First-principles data

crystal	symmetry	case	method	remark	result
free pair of neutral zinc and krypton atoms	-	lowest electronic state found, head-on collision, by centre-of-mass energy	scalar-relativistic MP2	not checked against measurements	closest-approach distance at 1 eV 2.426 Å; closest-approach distance at 3 eV 2.021 Å; closest-approach distance at 10 eV 1.636 Å; closest-approach distance at 30 eV 1.338 Å; closest-approach distance at 100 eV 1.040 Å; closest-approach distance at 300 eV 0.811 Å
SiO₂ on strain-relaxed Si₀.₅Ge₀.₅(001)	-	O atom (bonded to 2 Si at 1.59 Å with an angle of 166°; 6.0 Å into the amorphous SiO2 from the interface) in a stack	PBEsol ΔSCF on HSE06 geometries	atoms' shifts narrowly missed their lab check; one small model of the interface; the alloy is an ordered stand-in	ΔBE(O 1s) vs. the amorphous SiO₂ interior mean -0.03 eV; initial-state contribution to the O 1s core-level shift relative to the mean line inside the amorphous SiO₂ -0.21 eV; ΔBE(O 1s) from final-state screening (vs. a-SiO₂ interior average) 0.18 eV
orthorhombic Al₂CuMg	Cmcm	(010) top surface, current in that plane and perpendicular to [100], single crystal with fully diffuse surfaces	r²SCAN + a Boltzmann size-effect model	not checked against measurements; its bulk resistivity comes from a calculation that missed its lab check	electrical resistivity as a 5 nm thin film at 295 K 11.3 μΩ·cm; electrical resistivity as a 10 nm thin film at 295 K 8.53 μΩ·cm; electrical resistivity as a 20 nm thin film at 295 K 6.91 μΩ·cm
amorphous InGaZnO_x (In/Ga/Zn molar ratio 2/2/1)	-	O atom (bonded to 1 In, 1 Ga and 2 Zn; 2.92 Å from the defect) at interstitial H (charge +1; as a hydroxyl; nearest metals Ga at 2.5 Å, Zn at 2.6 Å, In at 2.8 Å, In at 2.8 Å and In at 3.0 Å)	r²SCAN	such values missed their lab check; a learned potential made the glass	¹⁷O NMR quadrupolar coupling parameter C_Q 2.20 MHz; electric-field-gradient (EFG) asymmetry η 0.71
amorphous In-Ga mixed oxide with a molar In-to-Ga ratio of 1:1	-	O atom (bonded to 3 Ga; 2.20 Å from the defect) at interstitial H (charge -1; as a hydroxyl; nearest metals In at 2.7 Å, In at 2.7 Å, Ga at 2.9 Å, In at 3.0 Å and In at 3.0 Å)	r²SCAN	such values missed their lab check; a learned potential made the glass; metals trap two of the electrons, and in HSE06 such forms are almost never as stable as charge +1	¹⁷O NMR quadrupolar coupling parameter C_Q 4.26 MHz; electric-field-gradient (EFG) asymmetry η 0.22
amorphous Ga-Zn mixed oxide with a molar Ga-to-Zn ratio of 1:2	-	O atom (neighbours Ga at 1.86 Å (which has 4 O), Zn at 1.97 Å (4 O), Zn at 2.01 Å (4 O), Zn at 2.34 Å (4 O); 1.54 Å from the defect) at an O vacancy (charge +2; the missing O was bonded to 2 Ga and 2 Zn; nearest metals Zn at 1.6 Å, Zn at 2.1 Å, Ga at 2.4 Å, Ga at 2.9 Å and Zn at 3.1 Å)	r²SCAN	such values missed their lab check; a learned potential made the glass; includes a lasting rearrangement of the glass	¹⁷O NMR quadrupolar coupling parameter C_Q 4.23 MHz; electric-field-gradient (EFG) asymmetry η 0.49
beta-Ga₂O₃	-	carbon interstitial (Cᵢ), charge +2	r²SCAN	-	net Bader charge of one oxygen atom located 3.8 Å from the centre of the defect -1.30 e; net Bader charge of one gallium atom located 3.8 Å from the centre of the defect 1.96 e
(110) surface of zinc blende (F-43m) AlN	-	with water at a chemical potential of -1.0 eV from a free molecule's energy at 0 K, lowest termination found	r²SCAN+rVV10	this method missed its lab check	surface energy -0.13 J/m²
HfZrO4	Pc	W on Hf's site, polar orthorhombic phase, Hf and Zr in alternate (001) planes, charge +2, atom: Zr with 7 O at 2.12 to 2.26 Å, 3.7 Å from the defect	HSE06 ΔSCF on r²SCAN geometries	such values missed their lab check, which had only other elements	change in zirconium 3d binding energy from its perfect-crystal value 0.45 eV
the gas-phase dissociation TiO(OH)⁺ → TiO⁺ + OH	-	-	ωB97M-V//ωB97X-D3(BJ)	not checked against measurements	energy of dissociation at 0 K 4.23 eV
amorphous InGaZnO_x (In/Ga/Zn molar ratio 5/1/6)	-	Ga atom (bonded to 4 O; 2.57 Å from the defect) at an O vacancy holding two H (charge +2; as one H on metal and a hydroxyl; the missing O was bonded to 3 In; nearest metals In at 2.0 Å, In at 2.3 Å, In at 2.6 Å, In at 2.9 Å and In at 3.3 Å)	r²SCAN	not checked against measurements; a learned potential made the glass; without the cell's charged background, about 0.2 eV higher per unit of positive charge; with the core hole its sign may differ	initial-state Ga 1s binding energy relative to the average for gallium in the defect-free film 0.35 eV; initial-state Ga 1s core-level binding energy shift relative to the same atom in the defect-free structure 0.41 eV
bare Ru(0001)	-	reaction OctPO3H2 → C8H18O3P* + H* (by O-H scission; OctPO3H2 = octylphosphonic acid), 1.57 nm² cell	RPBE//r²SCAN+rVV10	r2SCAN+rVV10 missed its lab check on barriers; crowded by its periodic images	transition-state energy relative to the adsorbed state 0.55 eV; transition-state level, with the zero of energy at the separated reactants 0.98 eV
CF₃ adsorbed on α-cristobalite SiO₂(101) with a mixed termination of 2.4 trimethylsiloxy and 2.4 OH nm⁻²	-	coverage 0.61 per nm², intact	r²SCAN+rVV10	one of several forms of this termination; at best metastable, as a reacted form is lower in r2SCAN+rVV10	surface preparation energy (distortion to the adsorption geometry) 0.01 eV; molecular deformation energy on adsorption 0.00 eV; E_int between the deformed adsorbate and surface -0.33 eV; change in nonlocal dispersion energy on adsorption -0.24 eV; ZPE change on adsorption 0.02 eV; maximum harmonic frequency of the adsorbate 1221 cm⁻¹
HF + Si(GeH₃)₄ → SiF(GeH₃)₃ + GeH₄ (in water)	-	undissociated molecules at 1 mol/L in pure water, no explicit solvent	ωB97M-V/C-PCM//B3LYP-D4	checked against only a few measurements	ΔG_rxn at 25 °C -71.3 kJ/mol
alpha-GaN	-	yttrium substitutional on gallium (Y(Ga)), charge 0, atom: N with 3 Ga at 1.91 to 1.92 Å and 1 Y at 2.18 Å, 2.2 Å from the defect	HSE06 ΔSCF on r²SCAN geometries	such values missed their lab check	change in nitrogen 1s binding energy from its perfect-crystal value -0.57 eV
β-Si₃N₄(0001) with mixed NH₂ (6.0 per nm²) and NH (6.0 per nm²) termination	-	reaction N-H* + GaMe3 → N-GaMe2* + CH4 (first ligand exchange), 1.50 nm² cell	rev-vdW-DF2//r²SCAN+rVV10	r2SCAN+rVV10 missed its lab check on barriers	forward reaction barrier from the adsorbed state 1.31 eV; ΔE‡ measured from the infinitely separated reactants 0.42 eV; barrier for the back reaction of the adsorbed products 1.43 eV